Q: What does r2SCAN+rVV10 give for the etch step (*Si)(*SiH)2SiF + HF(g) + HF(g) → (*SiH)2SiF2 + *SiH + HF(g) (HF breaking the Si-Si back bond, with a second HF as the proton's relay) on Si(110), with one H on each top Si atom (1.25 nm² cell)?
A: The outward surface dipole change per cell from before to after the step, with any gas-phase product removed is -0.15 e Å.

Q: What does r2SCAN+rVV10 give for the etch step (*O)2SiF2 + MeOH(g) → (*O)SiF2(OCH3) + *OH (MeOH breaking the Si-O back bond; once the site has reacted with 1 HF) on hydroxylated (101) face of α-cristobalite (SiO2) bearing 4.9 Q³ silanols per nm² (1.63 nm² slab model)?
A: The Δμ_z per cell (surface with adsorbed products − initial surface, z pointing out of the surface) is 0.31 e Å.

Task: estimate the r2SCAN+rVV10 result for the reaction NH2* + aniline → NHPh* + NH3 (surface group's replacement) on β-Si3N4(10-10) terminated with 4.5 NH2 and 4.5 NH groups per nm² (lateral cell size 1.32 nm²).
Answer: Δμ_z per cell (z outward, surface after the step minus surface before, any gaseous product removed) -0.15 e Å

Task: estimate the r2SCAN+rVV10 result for the reaction SnH3* + H* → SnH2* + H2(g) (elimination from an adsorbed fragment; the group's H leaves with the other site's H) at the two atoms of one dimer (Ge-SnH3 and Ge-H) on (001)-oriented Si with an otherwise H-saturated 2×1 surface reconstruction (lateral cell size 2.36 nm²) (remark: the path's product lies well above the lowest).
Answer: Δμ_z per cell (z outward, surface after the step minus surface before, any gaseous product removed) 0.24 e Å

Task: estimate the r2SCAN+rVV10 result for the reaction GeH4(g) → GeH3* + H* (dissociative adsorption; GeH3 goes to the Ga atom and H to the N atom) at two bonded surface atoms (bare Ga and bare N) on clean GaN(11-20) slab (lateral cell size 1.14 nm²).
Answer: change in the cell's outward dipole (with the products adsorbed, from the surface before the step) -0.07 e Å